DFT results

[LDA (VWN)] SnNiBr₆ (space group R3, No. 146): largest local spin magnetic moment μ_spin = 1.324 Bohr magnetons
[DFT-PBEsol] Ag₃Ca₃PSb₂ (space group P-6, No. 174), lattice fixed to that of Ca₃Ag₃PAs₂ (remark: doubtful): shear modulus (VRH average) = 48.76 GPa, E_Hill = 126.1 GPa, second-order elastic constant C11 = 154.4 GPa, second-order elastic constant C12 = 60.87 GPa, second-order elastic constant C13 = 81.96 GPa, second-order elastic constant C33 = 158.8 GPa
[PET-OMat-S (machine-learned potential)] ZnYbS₂ (space group R-3m, No. 166), 6 GPa (remark: doubtful: it relaxed to a cell whose proportions differ from the given one's by over 8%): V/N = 18 Å³/atom
[PW91] InGa3O6 (space group Cm): CBM effective mass = 0.20 mₑ